| Formula | Case | Method | Remark | Mixing enthalpy ΔH_mix with respect to GeCrTe₃ and SnCrTe₃ in the same 2D structure [meV per atom] |
|---|---|---|---|---|
| SnGeCr₂Te₆ | 2D slab | HSE06 | doubtful: it includes the strain energy of another functional's geometry | 9.156 |